DFT results

Calculations on negative charge carriers (e⁻) in orthorhombic SrAg₂SiSe₄ (space group I222, no. 23) with HSE06 + spin-orbit coupling yield a thermopower at 900 K for a doping level of 1e+18 cm⁻³ of -457 μV/K, a thermopower at 900 K for a doping level of 1e+19 cm⁻³ of -267 μV/K and a thermopower at 900 K for a doping level of 1e+20 cm⁻³ of -122 μV/K.

With HSE06 + spin-orbit coupling, we obtain for negative charge carriers (e⁻) in trigonal LaInTeO₆ (space group P312, no. 149) a thermopower at 900 K for a doping level of 1e+18 cm⁻³ of -543 μV/K, a thermopower at 900 K for a doping level of 1e+19 cm⁻³ of -346 μV/K and a thermopower at 900 K for a doping level of 1e+20 cm⁻³ of -163 μV/K.

Calculations on holes in rhombohedral Ba₂ZrTiS₆ (space group R-3m, no. 166) with HSE06 + spin-orbit coupling yield a thermopower at 900 K for a doping level of 1e+18 cm⁻³ of 34 μV/K, a thermopower at 900 K for a doping level of 1e+19 cm⁻³ of 465 μV/K, a thermopower at 900 K for a doping level of 1e+20 cm⁻³ of 313 μV/K and a thermopower at 900 K for a doping level of 1e+21 cm⁻³ of 150 μV/K.

Calculations on negative charge carriers (e⁻) in monoclinic Cd₃Se₂S (space group Cc, no. 9) with r²SCAN + spin-orbit coupling yield a thermopower at 900 K for a doping level of 1e+18 cm⁻³ of -371 μV/K, a thermopower at 900 K for a doping level of 1e+19 cm⁻³ of -187 μV/K and a thermopower at 900 K for a doping level of 1e+20 cm⁻³ of -66 μV/K.

Calculations on holes in tetragonal Zn₂GeTe₄ (space group I-42m, no. 121) with HSE06 + spin-orbit coupling yield a thermopower at 900 K for a doping level of 1e+18 cm⁻³ of 538 μV/K, a thermopower at 900 K for a doping level of 1e+19 cm⁻³ of 431 μV/K, a thermopower at 900 K for a doping level of 1e+20 cm⁻³ of 241 μV/K and a thermopower at 900 K for a doping level of 1e+21 cm⁻³ of 91 μV/K.

With r²SCAN + spin-orbit coupling, we obtain for holes in cubic Ba₄O₃ (space group P-43m, no. 215) (remark: The undoped crystal's own electrons and holes change the coefficient by 10 μV/K or more up to 10¹⁸ per cm³ at 300 K, up to 10¹⁹ at 600 K and up to 10²⁰ at 900 K, and the second set's often at heavier doping and lower temperature too. Those values, of which some even have their sign reversed, hang on the gap, and on giving electrons and holes the same relaxation time. r2SCAN usually makes a gap too narrow. HSE06 gives these bands a gap of 0.46 eV) a thermopower at 900 K for a doping level of 1e+18 cm⁻³ of -22 μV/K, a thermopower at 900 K for a doping level of 1e+19 cm⁻³ of 10 μV/K, a thermopower at 900 K for a doping level of 1e+20 cm⁻³ of 199 μV/K and a thermopower at 900 K for a doping level of 1e+21 cm⁻³ of 126 μV/K.

With HSE06 + spin-orbit coupling, we obtain for holes in orthorhombic SrLaScO₄ (space group Cmc2₁, no. 36) a thermopower at 900 K for a doping level of 1e+18 cm⁻³ of 822 μV/K, a thermopower at 900 K for a doping level of 1e+19 cm⁻³ of 624 μV/K, a thermopower at 900 K for a doping level of 1e+20 cm⁻³ of 426 μV/K and a thermopower at 900 K for a doping level of 1e+21 cm⁻³ of 235 μV/K.

Calculations on electrons in CoSi3P3 (space group P21) with HSE06 + spin-orbit coupling yield a thermopower at 900 K for a doping level of 1e+18 cm⁻³ of -744 μV/K, a thermopower at 900 K for a doping level of 1e+19 cm⁻³ of -545 μV/K, a thermopower at 900 K for a doping level of 1e+20 cm⁻³ of -348 μV/K and a thermopower at 900 K for a doping level of 1e+21 cm⁻³ of -160 μV/K.